Computed values

| crystal | symmetry | case | method | remark | result | experimental value |
|---|---|---|---|---|---|---|
| Fe$_3$Cu | P4/mmm | using the Fe$_3$Ir cell parameters | r²SCAN | - | bulk modulus 112 GPa | - |
| Cd5Mg2Te7 | R3m | - | r²SCAN | - | hole mass (harmonic mean over directions) 0.306 m_e | - |
| chromium titanium aluminum carbide | P6$_3$/mmc | - | HSE06 | doubtful | bulk modulus 162 GPa | - |
| NbW$_8$ | I4/mmm | -3% biaxial strain parallel to (001) | r²SCAN | - | volume 15.6 Å³/atom | - |
| CoNiCu$_4$Al$_4$ | Cm | uniaxially strained by -1% along [001] | r²SCAN | - | density of states within about 0.2 eV of the Fermi level 0.519 states/eV per atom; energy relative to the unstrained cell 0.620 meV/atom; uniaxial stress, positive in tension -1.325 GPa | - |
| MAX-phase Ti$_2$GaN | - | uniaxially strained by +1.5% along [0001] | PBEsol+DMFT | - | largest lasting moment of a d shell in the paramagnet 0.069 μB; largest instantaneous moment of a d shell 1.548 μB; mass enhancement of the quasiparticles 1.173 | - |
| Ta3MoN2 | P-3m1 | P-3m1 order with 12% unlike pairs | PBEsol+DMFT | - | largest lasting moment of a d shell in the paramagnet 0.156 μB; largest instantaneous moment of a d shell 1.781 μB; mass enhancement of the quasiparticles 1.065 | - |
| cesium bismuth telluride | C2/m | -1% biaxial strain parallel to (100) | HSE06 | - | computed band gap 0.77 eV | unstrained CsBi4Te6 (C2/m): band gap = 0.1 eV (approximate value) |